DFT results

We ran DFT (r2SCAN) on HfCr2Ta3N6 (space group Pmm2) (same cell size and shape as HfTi2Ta3N6) and found that its density of electronic states g(E) within roughly 0.4 eV on either side of the Fermi level is 0.360 states/eV per atom, its near-E_F spin polarization is 11.34 % and its largest local magnetic moment (spin contribution) is 2.723 Bohr magnetons.